{"formula": "orthorhombic ordered Al0.5Ga0.5O", "sg": "Imm2, No. 44", "xc": "DFT-LDA", "remark": "doubtful: it includes the strain energy of another functional's geometry", "ΔH_mix relative to GaO (Immm) and AlO (Immm) [meV per atom]": -48.67}